Relaxed structures from a DFT study of the reaction N2H4(g) → N2H3* + H* (dissociative adsorption; N2H3 goes to the In atom and H to the N atom) at two top atoms that face each other across a trough (bare In and bare N) on clean InN(10-10)

They can include metastable forms and reference structures, such as a clean host or a free molecule. Learned potentials proposed many of the starting structures, and made any amorphous part.

A slab (H20In48N50), relaxed in r2SCAN+rVV10 with the first 48 atoms held:
118
Lattice="14.1508 0 0 0 11.4112 0 0 0 25" pbc="T T F"
H 0 5.147 6
H 3.538 5.147 6
H 7.075 5.147 6
H 10.613 5.147 6
H 0 10.852 6
H 3.538 10.852 6
H 7.075 10.852 6
H 10.613 10.852 6
H 0 2.487 6.701
H 3.538 2.487 6.701
H 7.075 2.487 6.701
H 10.613 2.487 6.701
H 0 8.193 6.701
H 3.538 8.193 6.701
H 7.075 8.193 6.701
H 10.613 8.193 6.701
In 0 0 7.658
In 3.538 0 7.658
In 7.075 0 7.658
In 10.613 0 7.658
N 0 2.165 7.658
N 3.538 2.165 7.658
N 7.075 2.165 7.658
N 10.613 2.165 7.658
In 0 5.706 7.658
In 3.538 5.706 7.658
In 7.075 5.706 7.658
In 10.613 5.706 7.658
N 0 7.87 7.658
N 3.538 7.87 7.658
N 7.075 7.87 7.658
N 10.613 7.87 7.658
In 1.769 2.853 8.68
In 5.307 2.853 8.68
In 8.844 2.853 8.68
In 12.382 2.853 8.68
N 1.769 5.018 8.68
N 5.307 5.018 8.68
N 8.844 5.018 8.68
N 12.382 5.018 8.68
In 1.769 8.558 8.68
In 5.307 8.558 8.68
In 8.844 8.558 8.68
In 12.382 8.558 8.68
N 1.769 10.723 8.68
N 5.307 10.723 8.68
N 8.844 10.723 8.68
N 12.382 10.723 8.68
N 1.779 2.136 10.707
N 5.306 2.129 10.701
N 8.835 2.134 10.706
N 12.383 2.128 10.701
In 1.77 5.652 10.738
In 5.307 5.653 10.736
In 8.843 5.652 10.738
In 12.381 5.656 10.737
N 1.766 7.833 10.701
N 5.307 7.833 10.701
N 8.847 7.833 10.702
N 12.382 7.837 10.704
In 1.767 11.369 10.733
In 5.309 11.365 10.73
In 8.843 11.367 10.736
In 12.382 11.36 10.74
In 0.003 2.845 11.691
In 7.061 2.847 11.718
In 10.611 2.845 11.69
In 3.554 2.851 11.718
In 3.536 8.54 11.691
In 7.077 8.543 11.693
In 0.001 8.553 11.696
In 10.612 8.553 11.695
N -0.001 4.999 11.768
N 3.539 5.004 11.766
N 7.075 5.001 11.767
N 10.614 4.999 11.767
N 0.004 10.707 11.773
N 3.54 10.695 11.753
N 7.072 10.698 11.764
N 10.61 10.706 11.772
N 3.548 2.12 13.787
N 7.062 2.121 13.785
N 10.618 2.116 13.774
N 14.146 2.116 13.776
N 0.004 7.828 13.782
N 3.535 7.82 13.777
N 7.078 7.817 13.778
N 10.61 7.826 13.781
In 3.533 11.379 13.839
In 0.005 5.671 13.882
In 3.562 5.653 13.886
In 7.05 5.65 13.886
In 10.608 5.669 13.882
In 0.003 11.374 13.89
In 7.076 11.38 13.862
In 10.61 11.374 13.889
In 1.771 3.002 14.523
In 8.84 3.001 14.519
In 12.382 3.01 14.537
In 1.773 8.714 14.546
In 5.307 8.694 14.534
In 8.84 8.711 14.545
In 12.381 8.706 14.544
In 5.301 2.949 14.719
N 1.775 5.02 14.819
N 8.838 5.019 14.82
N 12.382 5.03 14.824
N 1.784 10.738 14.839
N 5.301 10.721 14.832
N 8.834 10.733 14.838
N 12.382 10.726 14.829
N 5.305 5.014 14.853
H 4.667 0.13 16.484
N 5.388 1.938 16.796
H 3.527 1.21 16.912
H 6.306 1.505 16.87
N 4.453 0.875 17.174
H 5.359 2.633 17.538
